First-principles data

According to r2SCAN meta-GGA, a neutral In vacancy (11-fold site) in LaAgIn5 (P4/mmm) (28-atom cell, from the pure elements) has a defect formation enthalpy ΔHf of 0.80 eV. At the r2SCAN meta-GGA level, V_{La}^{×} in AlLaPtSi2 (I4mm) (45-site supercell, all Δμ = 0 relative to the elemental phases) shows a defect formation enthalpy ΔHf of 4.09 eV. At the DFT (PBEsol) level, a neutral Zn vacancy in YPdZnGe2 (I-4m2) (25-atom cell, from the pure elements) shows a defect formation enthalpy ΔHf of 0.18 eV. At the r²SCAN+SOC level, V_{Ga}^{×} (site 7 of 7) in Ga7P2Sb5 (Cm) (42-site supercell, all Δμ = 0 relative to the elemental phases) (remark: doubtful: it includes the strain energy of another functional's geometry) shows a defect formation enthalpy ΔHf of 3.28 eV. At the rMS-RPBEl level, a neutral As-on-Al antisite (site 4 of 5) in In2Al5As4Sb3 (Cm) (42-atom cell, from the pure elements) (remark: doubtful: it includes the strain energy of another functional's geometry) shows a defect formation enthalpy ΔHf of 1.94 eV. At the MACE-MPA-0 (machine-learned potential) level, V_{Cd}^{×} (next to 4 S) in ordered Cd0.4Zn0.6S0.6Se0.4 (Imm2) (30-site supercell, all Δμ = 0 relative to the elemental phases) shows a defect formation enthalpy ΔHf of 2.72 eV. According to N12, Hg_{Zn}^{×} (site 2 of 2) in Hg3MgS6Zn2 (Cm) (36-site supercell, all Δμ = 0 relative to the elemental phases) (remark: doubtful: it includes the strain energy of another functional's geometry) has a defect formation enthalpy ΔHf of 1.20 eV. At the r²SCAN+SOC level, V_{Si}^{×} (site 1 of 6) in ordered Sn0.0625Ge0.5625Si0.375 (R3m) (48-site supercell, all Δμ = 0 relative to the elemental phases) (remark: doubtful: it includes the strain energy of another functional's geometry) shows a defect formation enthalpy ΔHf of 2.86 eV. According to r2SCAN meta-GGA, V_{Ta}^{×} in Al2TaZn (P4/mmm) (32-site supercell, all Δμ = 0 relative to the elemental phases) has a defect formation enthalpy ΔHf of -0.18 eV. At the r2SCAN meta-GGA level, Co_{B}^{×} in B2Co8NiSi4 (I-42m) (30-site supercell, all Δμ = 0 relative to the elemental phases) (remark: doubtful) shows a defect formation enthalpy ΔHf of 1.79 eV. According to rev-vdW-DF2, V_{Se}^{×} (site 1 of 2) in ordered Cd0.4Hg0.6S0.6Se0.4 (Imm2) (30-site supercell, all Δμ = 0 relative to the elemental phases) (remark: doubtful: it includes the strain energy of another functional's geometry) has a defect formation enthalpy ΔHf of 1.52 eV. According to PET-OMat-S (machine-learned potential), Cu_{Zr}^{×} in Cu4ZnZr (F-43m) (24-site supercell, all Δμ = 0 relative to the elemental phases) has a defect formation enthalpy ΔHf of 1.60 eV. At the HSE06 hybrid DFT level, Tl_{K}^{×} in KSTl (P21/m) (36-site supercell, all Δμ = 0 relative to the elemental phases) shows a defect formation enthalpy ΔHf of 1.40 eV. According to DFT (PBEsol), V_{W}^{×} in Co5NbRuW (Pmm2) (32-site supercell, all Δμ = 0 relative to the elemental phases) has a defect formation enthalpy ΔHf of 3.66 eV. At the HSE06 hybrid DFT level, a neutral Se interstitial in Ca5Se4Te (I4/m) (30-atom cell, from the pure elements) (remark: doubtful: it includes the strain energy of another functional's geometry) shows a defect formation enthalpy ΔHf of 1.68 eV. At the HSE06 hybrid DFT level, V_{Al}^{×} (site 1 of 2) in Al2As6Ga3In (Pm) (48-site supercell, all Δμ = 0 relative to the elemental phases) (remark: doubtful: it includes the strain energy of another functional's geometry) shows a defect formation enthalpy ΔHf of 4.91 eV. At the r2SCAN meta-GGA level, a neutral Ga vacancy (8-fold site) in BaMg6Ga4 (P-6m2) (33-atom cell, from the pure elements) shows a defect formation enthalpy ΔHf of 1.21 eV. According to DFT-LDA, Ca_{K}^{×} (site 2 of 2) in CaK2O4Sn (P2/m) (32-site supercell, all Δμ = 0 relative to the elemental phases) (remark: doubtful: it includes the strain energy of another functional's geometry) has a defect formation enthalpy ΔHf of -1.33 eV. At the r2SCAN meta-GGA level, V_{O}^{×} (site 4 of 4) in As2CuMg2O8 (P-1) (26-site supercell, all Δμ = 0 relative to the elemental phases) shows a defect formation enthalpy ΔHf of 3.16 eV. At the DFT (PBEsol) level, Cl_{As}^{×} in AsBr2Ca3Cl (P4/mmm) (28-site supercell, all Δμ = 0 relative to the elemental phases) shows a defect formation enthalpy ΔHf of 0.72 eV. At the MACE-MPA-0 (machine-learned potential) level, V_{Al}^{×} in AlMgPt2 (P4/mmm) (32-site supercell, all Δμ = 0 relative to the elemental phases) shows a defect formation enthalpy ΔHf of 2.07 eV. According to HSE06 hybrid DFT, a neutral Au vacancy in La5Ru2Au (Fmmm) (32-atom cell, from the pure elements) (remark: doubtful: it includes the strain energy of another functional's geometry) has a defect formation enthalpy ΔHf of 2.16 eV. According to HSE06 hybrid DFT, Pt_{Pd}^{×} (site 7 of 7) in BiPd14Pt (Amm2) (32-site supercell, all Δμ = 0 relative to the elemental phases) (remark: doubtful: it includes the strain energy of another functional's geometry) has a defect formation enthalpy ΔHf of 0.08 eV. According to HSE06 hybrid DFT, V_{Al}^{×} (site 1 of 2) in AlO6Y3 (R-3) (40-site supercell, all Δμ = 0 relative to the elemental phases) (remark: doubtful: it includes the strain energy of another functional's geometry) has a defect formation enthalpy ΔHf of 14.64 eV. According to r2SCAN meta-GGA, V_{Pt}^{×} (site 1 of 3) in CuLa4Pt3 (Pmm2) (32-site supercell, all Δμ = 0 relative to the elemental phases) has a defect formation enthalpy ΔHf of 2.44 eV. According to optB86b-vdW, S_{Se}^{×} in ordered Sb2S0.5Se0.5Te2 (R3m) (40-site supercell, all Δμ = 0 relative to the elemental phases) (remark: doubtful: it includes the strain energy of another functional's geometry) has a defect formation enthalpy ΔHf of -0.01 eV. According to LAK, V_{Ca}^{×} (site 1 of 2) in Ca2IKO6 (R3) (40-site supercell, all Δμ = 0 relative to the elemental phases) (remark: doubtful: it includes the strain energy of another functional's geometry) has a defect formation enthalpy ΔHf of 9.81 eV. According to vdW-DF, Ir_{La}^{×} in CoIrLaP2 (I-4m2) (25-site supercell, all Δμ = 0 relative to the elemental phases) (remark: doubtful: it includes the strain energy of another functional's geometry) has a defect formation enthalpy ΔHf of 3.89 eV. According to r2SCAN meta-GGA, V_{Ru}^{×} in Ge2RhRuSr2 (P-4m2) (24-site supercell, all Δμ = 0 relative to the elemental phases) has a defect formation enthalpy ΔHf of 1.13 eV. At the DFT-LDA level, Cu_{Zr}^{×} in CuGaGeZr (P4/nmm) (32-site supercell, all Δμ = 0 relative to the elemental phases) (remark: doubtful: it includes the strain energy of another functional's geometry) shows a defect formation enthalpy ΔHf of 3.18 eV. At the r2SCAN meta-GGA level, Si_{C}^{×} (site 1 of 2) in CSi6 (R3m) (42-atom host supercell, Si-rich regime) shows a defect formation enthalpy ΔHf of -0.18 eV. According to DFT-LDA, V_{Te}^{×} (site 4 of 4) in ordered In0.875Ga0.125Te (C2) (32-site supercell, all Δμ = 0 relative to the elemental phases) (remark: doubtful: it includes the strain energy of another functional's geometry) has a defect formation enthalpy ΔHf of 1.55 eV.